Computed values

Nb2CN [R-3m, rhombohedral], (11-20) slab, film thickness 6.3 Å | DFT-PBEsol | mean NN distance: 2.091 Å | film thickness (nucleus to nucleus): 4.737 Å | shortest nearest-neighbor distance: 2.042 Å
ordered Hf0.5Zr0.5N [P4/mmm, tetragonal] | DFT-PBE (remark: doubtful: it includes the strain energy of another functional's geometry) | formation energy: -1.79 eV per atom
rhombohedral perovskite potassium niobate, neutral K vacancy, 35 atoms per supercell | DFT-PBE | mean radial displacement of the defect's first coordination shell (positive outward): 0.024 Å | maximum displacement of a host atom from its unrelaxed position: 0.043 Å
Mn3Sn [P63/mmc, hexagonal], (0001) slab, film thickness 6.4 Å | DFT-PBE | magnetization M: 1.50 μ_B/atom
indium [Im-3m, cubic], (001) slab, film thickness 13.3 Å | DFT-r2SCAN (remark: doubtful: it includes the strain energy of another functional's geometry) | E_surf: 0.47 J m-2; vs expt.: In (I4/mmm): mean surface energy 0.63 J/m² (generally measured just below the melting point)
Be3ZnO4 [Amm2, orthorhombic] | DFT-PBEsol (remark: without LO-TO splitting) | maximum zone-center phonon frequency (no LO-TO splitting): 900 cm-1
hafnium monosilicide [P63/mmc, hexagonal] | DFT-PBEsol | formation energy: -0.46 eV per atom; vs expt.: HfSi (Pnma): formation enthalpy -142 kJ/mol (298 K)
TaW2MoN4 [P3m1, trigonal], neutral antisite W on the Mo sublattice, 32 atoms per supercell | DFT-PBE | mean radial displacement of the defect's first coordination shell (positive outward): -0.017 Å | maximum displacement of a host atom from its unrelaxed position: 0.018 Å